DFT results

Within DFT-HSE06, Hg_Ag in cesium potassium silver antimonide (Cs3KAg2Sb2) in Pm (1 of 8 replaced) (remark: doubtful) is found to have a computed largest eigenvalue gap in the neighborhood of the Fermi level of 0.785 eV and a total spin magnetic moment of the cell of 1 μB.